Simulation summary

| Formula | Space group | System | Method | Remark | Result |
|---|---|---|---|---|---|
| hexagonal hafnium diboride | #191 | interstitial nickel diffusion | RPBE on r2SCAN geometries | not checked against measurements | in-plane migration barrier, (001) plane 2.12 eV; activation energy for migration in three dimensions 2.38 eV; ΔE (true interstitial − most stable form, on a host atom's site) 1.96 eV; interstitial migration energy Em along a path that never takes a substitutional site 0.16 eV |
| hexagonal tantalum(III) nitride | #189 | interstitial silver diffusion | optB86b-vdW on r2SCAN geometries | not checked against measurements | in-plane migration barrier, (001) plane 2.83 eV; activation energy for migration in three dimensions 2.90 eV; ΔE (true interstitial − most stable form, on a host atom's site) 0.66 eV; interstitial migration energy Em along a path that never takes a substitutional site 2.23 eV |
| ZB gallium monoarsenide | - | interstitial potassium diffusion, path: the lowest for long-range travel, charge +1 | HSE | - | Em 1.29 eV |
| orthorhombic molybdenum hemicarbide | #60 | titanium diffusion by exchange with a vacancy, on Mo's site, paired with a vacancy of Mo, axes a < c < b | PBEsol on r2SCAN geometries | not checked against measurements; activation energies built on it missed their lab check | activation energy for migration in the [100] direction 2.78 eV; upper bound on Em for in-plane migration in (010) 2.85 eV; upper-bound activation energy for migration in three dimensions 2.85 eV; highest transition-state energy among the impurity hops, referenced to the ground-state impurity–vacancy complex 2.73 eV |